Formula, Symmetry, Method, Remark, Result
CrTi7F24, P-1, r2SCAN+U, the magnetic order is undecided, maximum magnetic moment on an individual atom 2.46 Bohr magnetons; Js 0.27 T
Ag16Cd7NiSi8O32, C2, DFT-r2SCAN, the magnetic order is undecided, maximum magnetic moment on an individual atom 1.59 Bohr magnetons; Js 0.03 T; ferromagnetic stabilization energy relative to the lowest competing magnetic order 0.0 meV per magnetic atom